Calculated properties

When Ni$_{4}$MgSi$_{2}$ [I4/mcm] is calculated with r2SCAN (remark: metallic, and in good metals electrons carry most of the heat), the Pugh ratio (K/G) is 3.58, the longitudinal speed of sound is 6.25 km s⁻¹, the transverse elastic wave velocity v$_{t}$ is 2.82 km s⁻¹, the average sound velocity is 3.18 km s⁻¹, the Debye temp. is 408 K and the minimal lattice thermal conductivity (k$_{min}$) is 1.2 W/(m K).
When ZrLa$_{4}$N$_{4}$ [R$\bar{3}$m] is calculated with r²SCAN+rVV10, the lightness (L*) is 51, the a* (CIELAB colour) is 24, the b* value is -8 and the CIELAB chroma C* is 25.
We ran r²SCAN+SOC on SnBeTl$_{2}$Se$_{4}$ [I$\bar{4}$] and found that its energy separation of the spin-split valence bands is 0.00 meV and its SOC-induced conduction-band spin splitting is 270 meV.
When Sr$_{4}$PS$_{2}$ [Cmcm] is calculated with r²SCAN+rVV10, the number of electrons outside the atoms per formula unit is 0.31.
When CaSi$_{2}$ [P6$_{3}$mc] is calculated with r2SCAN, the absorptive part of the interband relative permittivity at 0.5 eV is 0.36, the absorptive part of the interband relative permittivity at 0.75 eV is 0.02, the absorptive part of the interband relative permittivity at 1 eV is 1.2, the absorptive part of the interband relative permittivity at 1.25 eV is 3.2, the absorptive part of the interband relative permittivity at 1.5 eV is 4.4 and the absorptive part of the interband relative permittivity at 2 eV is 7.9.
We ran r2SCAN on Ga$_{9}$Rh$_{2}$La [P6/mmm] and found that its DOS at E$_{F}$ is 0.41 per eV per atom.
We ran r²SCAN+U on CaSc2VO6 [P1] and found that its elastic shear modulus is 72.9 GPa, its E is 191 GPa, its transverse contraction ratio is 0.31, its calculated density is 3.91 g/cm³, its inverse volume compressibility is 166 GPa and its universal anisotropy factor A$_{U}$ is 0.30.
We ran r2SCAN on MnPd9Ga2 [P4/mmm] and found that its Fermi-level DOS projected onto Mn 3d orbitals (per eV per Mn atom) is 0.21, its Fermi-level DOS projected onto Pd 4d orbitals (per eV per Pd atom) is 0.79, its Fermi-level DOS projected onto Ga 4s orbitals (per eV per Ga atom) is 0.16 and its Fermi-level DOS projected onto Ga 4p orbitals (per eV per Ga atom) is 0.14.
When HfAg$_{2}$BaS$_{4}$ [I222] is calculated with HSE06, the calculated band-gap energy is 1.83 eV.
When V5Zn2 [I4/mmm] is calculated with r2SCAN, the Fermi-level DOS projected onto V 3d orbitals (per eV per V atom) is 0.67 and the Fermi-level DOS projected onto Zn 3d orbitals (per eV per Zn atom) is 0.011.
When V$_{2}$ZrB$_{2}$ [I4/mmm] is calculated with r2SCAN, the ε$_{1}$ at 633 nm is 6.7 and the imaginary permittivity ε″ at 633 nm is 21.
We ran r²SCAN+rVV10 on Ta10SeS3 [P4mm] and found that its Fermi-level DOS projected onto Ta 5d orbitals (per eV per Ta atom) is 0.55, its Fermi-level DOS projected onto Se 4p orbitals (per eV per Se atom) is 0.092 and its Fermi-level DOS projected onto S 3p orbitals (per eV per S atom) is 0.083.
We ran r²SCAN+rVV10 on CaAgSeI [R-3m] and found that its Bader partial charge averaged over Ag sites is 0.29 e, its Bader partial charge averaged over Ca sites is 1.50 e, its Bader partial charge averaged over Se sites is -1.04 e and its Bader partial charge averaged over I sites is -0.75 e.
We ran r2SCAN on ZrNbCu2Si4 [P4mm] and found that its shortest Cu–Si distance is 2.39 Å, its smallest silicon–silicon separation d$_{min}$ is 2.56 Å, its shortest Nb–Si distance is 2.68 Å and its shortest Zr–Si distance is 2.72 Å.
When InZn$_{2}$Sr$_{4}$ [R$\bar{3}$m] is calculated with r2SCAN, the DOS at E$_{F}$ is 0.78 per eV per atom.
We ran r2SCAN on In$_{3}$Y$_{7}$N$_{2}$ [Cmmm] and found that its maximum ρλ over the transport axes is 42.8 ×10⁻¹⁶ Ω m².
We ran r2SCAN on NiCaIO$_{6}$ [P312] and found that its principal EFG component V$_{zz}$ at the O site is 13.9 ×10²¹ V/m², its (V$_{xx}$ − V$_{yy}$)/V$_{zz}$ at the O site is 0.47, its O NQCC (absolute value) is 8.62 MHz and its highest-frequency O NQR line is 2.49 MHz.
We ran r2SCAN on IrMoHf$_{2}$ [P4/mmm] and found that its DOS at E$_{F}$ is 0.75 per eV per atom.
We ran r2SCAN on Zn$_{3}$Pd$_{2}$Hf [P4mm] and found that its C$_{abs}$/V of a small sphere in water (400–700 nm) is 23 μm²/μm³ and its C$_{abs}$/V of a small sphere in water (700–1350 nm) is 4.6 μm²/μm³.
We ran r2SCAN on BaYPd2P2 [P-3m1] and found that its principal EFG component V$_{zz}$ at the P site is -4.25 ×10²¹ V/m² and its (V$_{xx}$ − V$_{yy}$)/V$_{zz}$ at the P site is 0.00.
When SnH2F2 [P21] is calculated with r²SCAN+rVV10, the principal EFG component V$_{zz}$ at the Sn site is -24.5 ×10²¹ V/m² and the (V$_{xx}$ − V$_{yy}$)/V$_{zz}$ at the Sn site is 0.16.
We ran r2SCAN on AgCuPd$_{4}$ [P4/mmm] and found that its electron occupation of the 4d subshell per palladium atom is 9.4, its occupied Pd 4d band center relative to the Fermi level is -2.30 eV, its electron occupation of the 3d subshell per copper atom is 9.8, its occupied Cu 3d band center relative to the Fermi level is -2.03 eV, its electron occupation of the 4d subshell per silver atom is 9.8 and its occupied Ag 4d band center relative to the Fermi level is -4.25 eV.
When Al$_{3}$CrY$_{3}$Si$_{2}$ [P$\bar{6}$2m] is calculated with r2SCAN, the shortest Al–Si distance is 2.68 Å, the shortest Cr–Al distance is 2.71 Å and the shortest Y–Cr distance is 2.88 Å.
When Au3In2Ga [C2/c] is calculated with r2SCAN, the average volume per atom is 21.0 A^3/atom.
When Nb4MnRh5 [P4/mmm] is calculated with r2SCAN, the elastic shear modulus is 80.1 GPa, the E is 214 GPa, the transverse contraction ratio is 0.34, the calculated density is 10.2 g/cm³, the inverse volume compressibility is 217 GPa and the universal anisotropy factor A$_{U}$ is 0.89.
When YCaSi$_{3}$ [Cmcm] is calculated with r2SCAN, the ε$_{1}$ at 633 nm is -3.4 and the imaginary permittivity ε″ at 633 nm is 16.
When Y$_{2}$SrF$_{8}$ [C2] is calculated with r²SCAN shifted to the HSE06 gap, the direct absorption edge (α = 1 μm⁻¹) is 9.06 eV, the calculated blueshift of the absorption onset from the bandgap is 0.13 eV, the direct absorption edge (α = 10 μm⁻¹) is 10.26 eV, the direct absorption coefficient at 589 nm is 0.00 per μm and the photovoltaic efficiency limit of a 0.5 μm film from direct optical transitions is 0.0 %.
When MoVAs$_{2}$ [Pmc2$_{1}$] is calculated with r2SCAN, the electron occupation of the 4p subshell per arsenic atom is 3.6 and the occupied As 4p band center relative to the Fermi level is -4.04 eV.
When AuPt$_{2}$CaO$_{6}$ [Cmmm] is calculated with r2SCAN (remark: metallic, and in good metals electrons carry most of the heat), the Pugh ratio (K/G) is 3.60, the longitudinal speed of sound is 5.20 km s⁻¹, the transverse elastic wave velocity v$_{t}$ is 2.34 km s⁻¹, the average sound velocity is 2.64 km s⁻¹, the Debye temp. is 340 K and the minimal lattice thermal conductivity (k$_{min}$) is 1.0 W/(m K).
We ran r2SCAN on AlNa$_{5}$S$_{4}$ [P2$_{1}$/m] and found that its formation energy is -1.37 eV/atom.
We ran r2SCAN on Rh$_{4}$Sr$_{3}$Sb$_{4}$ [I$\bar{4}$3m] and found that its principal EFG component V$_{zz}$ at the Sr site is -12.7 ×10²¹ V/m², its (V$_{xx}$ − V$_{yy}$)/V$_{zz}$ at the Sr site is 0.00, its Sr NQCC (absolute value) is 93.7 MHz, its highest-frequency Sr NQR line is 15.6 MHz, its principal EFG component V$_{zz}$ at the Rh site is -0.44 ×10²¹ V/m² and its (V$_{xx}$ − V$_{yy}$)/V$_{zz}$ at the Rh site is 0.00.
We ran r2SCAN on Mn$_{12}$Sc$_{2}$Si$_{7}$ [P$\bar{6}$] and found that its DOS at E$_{F}$ is 0.36 per eV per atom.